Within r2SCAN molecular dynamics, the recoil ejection of Ga from the surface of adsorbate-free In0.5Ga0.5As(110) (kick along the outward normal to the Ga atom, which has 3 Ga-As bonds to the surface and lies 0.84 Å below the highest atom, 1.46 nm² cell at 0 K, one trajectory after a recoil of 6.373 eV) is found to have a kinetic energy of the gallium atom's motion normal to the surface at 13.94 fs into the trajectory of 5.64 eV, a kinetic energy of the gallium atom's motion normal to the surface at 25.76 fs into the trajectory of 4.60 eV, a kinetic energy of the gallium atom's motion normal to the surface at 41.8 fs into the trajectory of 3.49 eV, a kinetic energy of the gallium atom's motion normal to the surface at 59.58 fs into the trajectory of 3.11 eV, a kinetic energy of the gallium atom's motion normal to the surface at 75.15 fs into the trajectory of 2.80 eV and a kinetic energy of the gallium atom's motion normal to the surface at 95.26 fs into the trajectory of 2.30 eV.